Calculated properties

Calculations on gaseous GeH3(SMe)⁺ (doublet, cation of: (methanethiolato)germane) with ωB97X-D3(BJ) yield a Ge-H distance (center to ligand) of 1.516 Å, a Ge-S distance of 2.328 Å, a smallest H-Ge-H angle of 115 degrees, a largest H-Ge-H angle of 117 degrees, a smallest H-Ge-S angle of 101 degrees and a largest H-Ge-S angle of 102 degrees.